| compound | system | method | remark | result |
|---|---|---|---|---|
| beta-Si3N4 (0001) surface bearing 6.0 NH2 and 6.0 NH per nm² | etch step (*N)2(*NH)Si(NH2) + FNO(g) → (*N)2(*NH)SiF + NH2(NO)(g) (FNO replacing NH2), 1.50 nm² slab cell | HSE06-D3(BJ)//r²SCAN+rVV10 with a ωB97M-V cluster correction | not checked against measurements | binding energy of the reactant on the surface before reaction (negative if bound) -0.11 eV; ΔEr from isolated reactants to desorbed products -1.60 eV; final-state energy before desorption, relative to the separated reactants -2.10 eV; product desorption energy 0.51 eV |
| Zn-O cleavage step in wet etching of In, Ga, Zn or Sn oxide (e.g. IGZO or ITO) with aqueous HCl (cluster model Zn(OH)(H2O)2-OIn(OH)2(H2O)) | microsolvated by 3 additional H2O, c(preassociated etchant) = 1 mol/L, entering ligand first adds to the metal center | ωB97M-V/SMD//B3LYP-D4 | this method missed its lab check; includes the metal's uptake of water; the metal may hold too few waters; forms with a further bridge, which can be much lower, were left out | reactant complex (RC) electronic energy relative to infinitely separated reactants -124.0 kJ/mol; electronic energy of the first transition state (Zn-Cl bond formation) relative to the separated reactants -124.0 kJ/mol; ΔE_elec (separated reactants → INT, bond intact, new metal-bound group other than H2O) -151.0 kJ/mol; relative electronic energy of TS2 (Zn-O scission, separated reactants as zero) -121.0 kJ/mol; product complex (PC) electronic energy relative to infinitely separated reactants -141.6 kJ/mol |
| W at the Σ11 (113)[1-10] symmetric tilt grain boundary in fcc Ir | dopant on Ir site, 2.72 dopant atoms/nm² | r²SCAN + Landauer transport | this method missed its lab check on pure metals' clean boundaries; may not be converged | solute-induced increase in specific grain boundary resistance 0.131 fΩ m²; resistance–area product (RA) 0.415 fΩ m²; electron reflection coefficient R (mean) 45.8 %; Landauer conductance per unit area 1.104 ×10¹⁵ S/m² |
| Si | indium at a substitutional site (InSi), [defect] = 1×10²⁰ cm⁻³, q = -1, ignoring scattering from mobile carriers | PBEsol (partly with r²SCAN force constants) + T-matrix and Boltzmann transport | the same calculation in r2SCAN missed its lab check on dopants that give free carriers | LTC at 300 K with the defect modelled solely by its mass difference ΔM 66.3 W m⁻¹ K⁻¹; LTC at 300 K with the defect modelled solely by changes in interatomic force constants 101 W m⁻¹ K⁻¹ |